Formula & Case & Method & Remark & Result \\
\hline
amorphous indium gallium zinc oxide with an atomic ratio of In:Ga:Zn = 10:1:1 & In atom (neighbours O at 2.09, 2.10, 2.13, 2.26 and 2.27 Å; nearest metal In at 3.23 Å; 2.27 Å from the defect) at an O vacancy (charge +1; the missing O was bonded to 3 In; nearest metals In at 2.0 Å, In at 2.2 Å, In at 2.3 Å, In at 3.1 Å and In at 3.6 Å) & LAK on r²SCAN geometries & not checked against measurements; a learned potential made the glass; it may ionize in a larger cell; the isotropic part lacks core polarization; this form is never the stable one in HSE06 & isotropic ¹¹⁵In HFCC 243 MHz; smallest-magnitude principal value of the ¹¹⁵In hyperfine tensor 228 MHz; middle eigenvalue of the In-115 hyperfine matrix (ordered by magnitude) 230 MHz; ¹¹⁵In hyperfine coupling tensor principal component (largest in magnitude) 270 MHz \\
p(2×2) asymmetric-dimer phase of bare Si(100) & band of the Si-Si stretch of Si bonded to three C and Si (mixed with the motion of the slab's own bonds; one mode per cell) at the reacting site after the step SiMe3Cl → SiMe3* + Cl*, slab model with a cell area of 1.2 nm² & r²SCAN+rVV10 & not checked against measurements; this method's intensities are noisy on Si and Ge, and weak ones by twofold or more; the product may have lower forms & IR intensity per cell with the field normal to the surface 0.2 km/mol \\
clean Ir(111) surface & Zr atom (bonded to 4 Cl, and to 2 Ir of the surface) of intact adsorbed ZrCl4, adsorbed at an areal density of 0.98/nm² & r²SCAN ΔSCF on r²SCAN+rVV10 geometries & not checked against measurements; less sure for a transition metal in a compound & Zr 3d5/2 chemical shift from zirconium bonded to 4 Cl in the free ZrCl4 molecule, vacuum-referenced by adding the adsorbate-free surface's work function -3.33 eV; initial-state Zr 3d5/2 binding energy shift (vs. Zr bound to 4 Cl in gaseous ZrCl4, work function of the adsorbate-free surface added) -0.44 eV; screening contribution ΔE_scr to the Zr 3d5/2 XPS shift from Zr with 4 Cl nearest neighbours in ZrCl4 vapour, after adding the surface's pre-adsorption work function -2.89 eV \\
clean amorphous Al2O3 surface & reaction AlCl3(py)* + 3 H* (on O) → Al vacancy holding 3 H + AlCl3(py)(g) (py = pyridine) at a top Al atom (originally bonded to 3 O), in-plane supercell area: 1.11 nm2 & rev-vdW-DF2//r²SCAN+rVV10 & not checked against measurements; one patch of a glass that a learned potential made & E_des of the etch product 2.20 eV \\